DFT results

When 2H-tungsten diselenide is calculated with rev-vdW-DF2, the lowest optical phonon at the zone centre (negative if imaginary) is 13.28 cm⁻¹.
When 1T-tantalum diselenide (ε_biax = -2% in the (0001) plane) is calculated with optB88-vdW, the lowest optical phonon at the zone centre (negative if imaginary) is 142.4 cm⁻¹.
When Rb2Ni3S4 (Fmmm) is calculated with PBEsol, the lowest optical phonon at the zone centre (negative if imaginary) is 67.86 cm⁻¹.
When RbAu3O2 (P-3m1) is calculated with PBE, the lowest optical phonon at the zone centre (negative if imaginary) is 19.41 cm⁻¹.
We ran GFN1-xTB (tight binding) on GeSi2 (I-4m2) (+2% [001] uniaxial strain) and found that its lowest optical phonon at the zone centre (negative if imaginary) is 82.74 cm⁻¹.
When NiAg (P6_3/mmc) is calculated with EAM (force field), the lowest optical phonon at the zone centre (negative if imaginary) is 52.54 cm⁻¹.
When α-tin (-0.8% [001] uniaxial strain) is calculated with PET-OMAD-S (machine-learned potential), the lowest optical phonon at the zone centre (negative if imaginary) is 183.3 cm⁻¹.
We ran LDA on Li2PtGa (F-43m) and found that its lowest optical phonon at the zone centre (negative if imaginary) is 163.9 cm⁻¹.
We ran r2SCAN on CuAu-type copper indium diselenide (remark: doubtful) and found that its lowest optical phonon at the zone centre (negative if imaginary) is 39.37 cm⁻¹.
We ran CHGNet 0.3.0 (machine-learned potential) on Ca2GaVO6 (P21/c) and found that its lowest optical phonon at the zone centre (negative if imaginary) is -188.9 cm⁻¹.
When TiCr3N4 (Pm-3m) is calculated with PET-OMat-S (machine-learned potential), the lowest optical phonon at the zone centre (negative if imaginary) is 87.37 cm⁻¹.
We ran PBE on ordered Mg0.5Cd0.5Te (I-42d) and found that its lowest optical phonon at the zone centre (negative if imaginary) is 41.64 cm⁻¹ and its mean electronic relative permittivity is 6.818.